Computed values

tetragonal ZrMoO4(110) (I4_1/amd, no. 141), 7.0 Å thin film; HISS; electron affinity χ: 1.98 eV
orthorhombic bismuth niobate (BiNbO4) (Cmc2_1, no. 36), (110) face, 11.3 Å thin film; MS2; electron affinity χ: 3.74 eV
alpha-lithium azide(010), 9.9 Å thin film; PBEsol; electron affinity χ: 2.09 eV
HoPO4 (I41/amd), (110) surface, 4.9 Å film; HISS; electron affinity χ: 2.45 eV
KClF2 (R-3m), (11-20) surface, 6.5 Å film; LDA; electron affinity χ: 3.17 eV
ScInSb6Se8Te4, atomically thin sheet; PBEsol (remark: doubtful); electron affinity χ: 5.13 eV
trigonal CdZn3Se2Te2(11-20) (P3m1, no. 156), 4.2 Å thin film; HSE06; electron affinity χ: 2.94 eV
Mg3Sn5O8 (Cmm2), sheet, 2 layers; LDA (remark: doubtful); electron affinity χ: 3.36 eV
tetragonal palladium(II) selenide (PdSe) (P4_2/mmc, no. 131), (101) face, 9.5 Å thin film; HSE06; electron affinity χ: 5.07 eV
orthorhombic AgBi3O4Br2(110) (Amm2, no. 38), 3.9 Å thin film; vdW-DF3-opt1; electron affinity χ: 4.05 eV
rhombohedral NiGaF6(10-10) (R-3, no. 148), 5.6 Å thin film; PBEsol; electron affinity χ: 8.26 eV
NaTaN2 (I-42d), (110) surface, 7.5 Å film; HISS; electron affinity χ: 2.34 eV
monoclinic Cu2HgSiS3Se(010) (Cm, no. 8), 3.9 Å thin film; PBEsol; electron affinity χ: 4.69 eV
RhAsS (Pca21), (010) surface, 11.5 Å film; PBEsol; electron affinity χ: 4.68 eV
Pb4O2SBr2 (C2/m), (010) surface, 8.1 Å film; HSE06; electron affinity χ: 2.69 eV
monoclinic Sn3Ge4(100) (C2/m, no. 12), 14.1-Å-thick slab passivated with hydrogen; HISS (remark: doubtful: this k-mesh is coarse for a metal); electron affinity χ: 3.99 eV